{"compound": "Ti15W17(311)", "space_group": "Fm-3m", "method": "r2SCAN", "surface energy γ [J/m²]": 2.91}
{"compound": "LaCu3S3", "space_group": "R-3", "method": "HSE06+D3", "E_form [eV/atom]": -1.07}
{"compound": "Ba2Pt", "space_group": "R-3m", "method": "r2SCAN+rVV10", "mass per unit volume [g/cm^3]": 5.85, "ΔE vs. competing phases [meV atom⁻¹]": -19, "cohesive energy of the solid [eV/atom]": 4.19, "electronic density of states at the Fermi level N(EF) [per eV per atom]": 0.44}
{"compound": "Ti3NbC3N", "space_group": "Pm-3m", "method": "r2SCAN", "incompressibility [GPa]": 286}
{"compound": "NiPd4Pt8Al(103)", "space_group": "P4/mbm", "method": "PET-MAD, on structures that it relaxed and DFT didn't", "remark": "on (103), O next to Al, H to Pt", "activation energy for H2O* dissociation (ML potential energies and geometries) [eV]": 0.54, "H2O dissociation TS energy from a machine-learning potential on structures it optimized [eV]": -0.17}
{"compound": "Na3Sr2SbO6", "space_group": "Fddd", "method": "r2SCAN", "volume per atom [Å^3/atom]": 13.8}
{"compound": "CsHf2Te3Se", "space_group": "P2_1/m", "method": "LDA", "mass per unit volume [g/cm^3]": 6.78, "ΔE vs. competing phases [meV atom⁻¹]": 9, "electronic density of states at the Fermi level N(EF) [per eV per atom]": 0.35}
{"compound": "HfTi2O6", "space_group": "Pnma", "system": "ion: Cu, by: interstitial, directions: 1", "method": "r2SCAN (on a learned potential's structures, which DFT didn't relax again where its forces were small, with any size correction from that potential's own relaxations)", "migration energy Em of Cu_i along the easiest route [eV]": 2.63}